Calculated properties

Crystal	Space group	Case	Theory	Remark	Result
scandium selenide Sc6Se5	C2/m	-	DFT-PBEsol	without LO-TO splitting	maximum zone-center phonon frequency (no LO-TO splitting) 277 cm^-1
B3Sb2As	P3m1	-	DFT (r2SCAN)	-	conduction-band effective mass 0.30 m₀
Sr2Rh2Ru intermetallic	Immm	-	PET-OMat-S (machine-learned potential)	-	arithmetic mean of the Voigt and Reuss shear moduli 27.50 GPa; aggregate Young's modulus Y (VRH) 73.43 GPa; Poisson's ratio ν_H in the Hill approximation 0.335; longitudinal sound velocity v_l (polycrystalline) 3.972 km s⁻¹; transverse sound velocity v_t of the polycrystalline aggregate 1.977 km s⁻¹; Debye characteristic temperature from elastic data 233.1 K
Ta3MoCo2Cu2 intermetallic	P4mm	-	EAM (force field)	doubtful: it relaxed to a cell whose proportions differ from the given one's by over 8%	arithmetic mean of the Voigt and Reuss shear moduli 41.68 GPa; aggregate Young's modulus Y (VRH) 113.5 GPa; second-order elastic constant C11 236.4 GPa; second-order elastic constant C12 51.62 GPa; second-order elastic constant C13 122.3 GPa; second-order elastic constant C33 167.5 GPa
lead cadmium tin sulfide Pb2CdSn3S6	C2/m	-	DFT-PBEsol	-	a-axis lattice constant 17.73 Å; unit cell dimension b 4.087 Å; c-axis length 8.168 Å; volumetric mass density 6.209 g/cm³; mean NN distance 2.741 Å; lattice angle β of the conventional cell 103.6 °
Sn4Ge3Si3	Imm2	-4.5% biaxial strain in the (001) plane	DFT-PBEsol	-	mean density of states in a window of roughly ±0.2 eV centred on E_F 0.166 states/eV per atom; elastic strain energy 35.35 meV atom⁻¹; direction-averaged in-plane stress σ_ip (positive for tension) -4.627 GPa
silver gallium telluride	Amm2	on the lattice of AgAlTe2	DFT (r2SCAN)	-	mean density of states in a window of roughly ±0.4 eV centred on E_F 0.243 states/eV per atom
cobalt iron arsenide CoFeAs	P4/nmm	-	r²SCAN-L	-	average volume per atom 12.6 A^3/atom